DFT results

1. HfIrRh2 (P4/mmm), Pt substituting for Rh, 1 in 16: r2SCAN+rVV10 density of states within about 0.4 eV of the Fermi level 0.758 states/eV per atom
2. ordered PdTe$_{0.5}$SeS$_{0.5}$ (P2$_{1}$), (100) slab, 18.3-Å-thick slab: r²SCAN (remark: doubtful: it includes the strain energy of another functional's geometry) surface energy 0.4 J/m²
3. tialite (aluminum titanate), Sn atom occupying an Al lattice site, 1 out of 12: r2SCAN+D3(BJ) substitution energy 5.8 eV
4. L12 Fe$_{3}$Ni, (111) slab, 6.0-Å-thick slab: PET-OMat-S (machine-learned potential) surface energy 2.2 J/m²
5. ZrTiTe4 (P2/m), Ga substituting for Ti, 1 in 4: r2SCAN+rVV10 density of states within about 0.4 eV of the Fermi level 0.351 states/eV per atom
6. Ti$_{3}$NbGe$_{5}$Si$_{3}$ (P2): HSE06 density of states within about 0.4 eV of the Fermi level 0.234 states/eV per atom
7. BeCd$_{2}$O$_{3}$ (Cmc2$_{1}$), (110) slab, 15.0-Å-thick slab: r2SCAN+D3(BJ)-ATM electron affinity 4.9 eV
8. V5Co (Cmmm): r²SCAN energy of formation -0.1 eV per atom